{"compound": "w-aluminum nitride", "system": "point defect Ta_{Al}, charge +1, spin 1/2, about Cs symmetry, nucleus: Al with 4 N at 1.87 to 1.89 Å, 3.22 Å from the atom with the most spin, mean of 2 alike", "method": "r²SCAN on HSE06 geometries", "quadrupole coupling eQVzz/h of ²⁷Al [MHz]": -2.93, "net spin on the atom (in its Voronoi cell) [electrons]": 0.008}
{"compound": "cubic zinc sulfide", "system": "point defect P_{Zn}", "method": "r²SCAN with HSE06 band edges", "remark": "a charge may not be stable; a further charge may be stable", "lowest stable charge [e]": -2}
{"compound": "amorphous In2O3 (a-In2O3)", "system": "In atom (bonded to 5 O; to 6 O without the defect; 2.46 Å from the defect) at an O vacancy (charge 0; the missing O was bonded to 4 In; nearest metals In at 2.0 Å, In at 2.2 Å, In at 2.5 Å, In at 2.5 Å and In at 3.4 Å)", "method": "r2SCAN", "remark": "not checked against measurements; a learned potential made the glass; it may ionize in a larger cell; with the core hole its sign may differ", "initial-state In 1s binding-energy shift (relative to its element's mean in the defect-free film) [eV]": 0.15, "initial-state In 1s binding-energy shift (relative to the same atom without the defect) [eV]": 0.53}
{"compound": "bare GaN(10-10)", "system": "ordered monolayer of the phosphonic acid C6H7O3P (R-PO(OH)2 → RPO3H* + H*, R = phenyl, H* on a surface anion), 3.04 molecules per nm², 1 per cell", "method": "BEEF-vdW on rev-vdW-DF2 geometries", "remark": "not checked against measurements; protons moved, so the layer isn't quite the equation's product", "reaction energy per molecule (from the uncoated surface and the gas, negative if favourable) [eV]": -5.05}
{"compound": "the gas-phase reaction Al(N(CH3)2)2(CH3) → AlH(N(CH3)2)(CH3) + CH3NCH2", "method": "PBE0-D3(BJ)", "remark": "the same calculation in ωB97M-V missed its lab check on main-group barriers; the saddle lies below the separated products", "activation entropy at 298 K and 1 bar (one step) [J/(mol K)]": 3}
{"compound": "O vacancy near the interface of Hf0.5Zr0.5O2 on SiO2 on Si(001)", "system": "4.6 Å into the amorphous Hf0.5Zr0.5O2 from interface 2, the first interface of SiO2 with Hf0.5Zr0.5O2, at a site bonded to 2 Hf + 1 Zr, Fermi level at the VBM of Si, against O2 molecules", "method": "HISS", "remark": "one site in one model; not converged with the cell's size; a lower structure may be missing; not checked against measurements", "formation energy (charge +2) [eV]": 3.39}
{"compound": "rutile SnO2", "space_group": "P42/mnm", "system": "Zn on Sn's site, charge -1, spin 1/2, about Cs symmetry, nucleus: Sn with 6 O at 2.06 to 2.07 Å, 3.72 Å from the atom with the most spin", "method": "DD-PBE0 on HSE06 geometries", "remark": "the isotropic part lacks core polarization", "isotropic ¹¹⁹Sn hyperfine coupling a [MHz]": 8.46, "axial ¹¹⁹Sn hyperfine coupling b (A∥ = a + 2b) [MHz]": -0.46}
{"compound": "BiSbTe3", "space_group": "P2/m", "system": "Zn on Sb's site, an ordered alloy", "method": "HSE06 + a hydrogenic model with r²SCAN's band mass", "remark": "an unsure finite-size correction; spin-orbit coupling matters here, and is left out; this method missed its lab check", "transition level above valence band (0/-1) [eV]": 0.00, "transition level below conduction band (0/-1) [eV]": 0.63}
{"compound": "F-covered α-cristobalite SiO2(101) (F coverage = 4.9 nm⁻²)", "system": "C atom (bonded to 3 H and C; C-C 1.53 Å; one of 3 alike) of intact adsorbed Hf(NEtMe)4, θ = 0.61 nm⁻²", "method": "r²SCAN+rVV10", "bond length C-H [Å]": 1.09, "height above the adsorbate-free surface's top heavy atom [Å]": 4.3}
{"compound": "a-InGaZnO (In:Ga:Zn = 4:1:1)", "system": "In atom (bonded to 5 O; 3.42 Å from the defect) at interstitial H (charge +1; as a hydroxyl; nearest metals Ga at 2.3 Å, Ga at 2.6 Å, In at 2.7 Å, Zn at 3.2 Å and In at 3.2 Å)", "method": "LAK on r²SCAN geometries", "remark": "such values missed their lab check, which had only other elements; a learned potential made the glass", "quadrupole coupling C_Q of ¹¹⁵In [MHz]": 271}
{"compound": "gaseous [CuI]2", "system": "name: copper monoiodide dimer", "method": "G0W0@ωB97X-D3(BJ)//ωB97X-D3(BJ)", "remark": "not checked against measurements", "binding energy of occupied level 1 (counted from the highest, with levels of like energy grouped) [eV]": 8.8, "binding energy of occupied level 2 (counted from the highest, with levels of like energy grouped) [eV]": 8.9, "binding energy of occupied level 3 (counted from the highest, with levels of like energy grouped) [eV]": 9.0, "binding energy of occupied level 4 (counted from the highest, with levels of like energy grouped) [eV]": 9.7, "binding energy of occupied level 5 (counted from the highest, with levels of like energy grouped) [eV]": 10.1, "binding energy of occupied level 6 (counted from the highest, with levels of like energy grouped) [eV]": 10.2}
{"compound": "pristine copper (100) substrate", "system": "Cl atom (bonded to 4 Cu of the surface; one of 2 alike) of reacted Cl2 (split into 2 × Cl (on Cu)), θ = 0.99 nm⁻²", "method": "PBEsol ΔSCF on r²SCAN+rVV10 geometries", "remark": "not checked against measurements; other products may be lower", "core-level Cl 2p3/2 binding-energy shift (relative to Cl bonded to Cl in gaseous Cl2, after adding the adsorbate-free surface's work function) [eV]": -4.47}